First-principles data

- Zn2In2O5 (R3m): MACE-MPA-0 (machine-learned potential) average volume per atom 13 Å³/atom
- MgO3Zr (R-3): rigid-ion Morse (force field) average volume per atom 12 Å³/atom
- Ge2PtTi6 (P-62m): HISS average volume per atom 16 Å³/atom
- NbTa2W13 (Amm2): MACE-MPA-0 (machine-learned potential) average volume per atom 16 Å³/atom